With DFT (PBE), we obtain for Ca2HfZrO6 [I4/m, tetragonal] a calculated direct band gap of 4.041 eV.